We ran ωB97X-D3(BJ) on the ligand-exchange pathway from ReF<sub>6</sub> + SiH<sub>2</sub>Cl<sub>2</sub> to ReClF<sub>5</sub> + SiH<sub>2</sub>ClF in the gas phase and found that its Re-F distance (reacting bond in the first reactant) is 1.82 Å, its Re-F Mayer bond order (reacting bond in the first reactant) is 1.07, its Hirshfeld charge on the Re in the first reactant is 0.92 e, its Si-Cl distance (reacting bond in the second reactant) is 2.04 Å, its Si-Cl Mayer bond order (reacting bond in the second reactant) is 1.18 and its Hirshfeld charge on the Si in the second reactant is 0.35 e.